Computed values

Within transition-state theory on HSE06-D3(BJ)//r2SCAN+rVV10, the reaction O-H* + SiH(NMe2)3 → O-Si(NMe2)3* + H2 (SiH(NMe2)3 = tris(dimethylamino)silane) on amorphous SiO2 film surface with an areal OH density of 4.1/nm² (1.45 nm² surface unit cell, gas-phase pressure of 10 Pa) (remark: r2SCAN+rVV10 missed its lab check on sticking probabilities; one patch of a glass that a learned potential made; the slab has a lower form; with estimated vibrations) is found to have a log10 of the site-normalized net reaction rate in s⁻¹ at 150 °C, with competing channels neglected of -9.2, a log10 of the site-normalized net reaction rate in s⁻¹ at 250 °C, with competing channels neglected of -8.1, a log10 of the site-normalized net reaction rate in s⁻¹ at 350 °C, with competing channels neglected of -7.3 and a log10 of the site-normalized net reaction rate in s⁻¹ at 450 °C, with competing channels neglected of -6.8.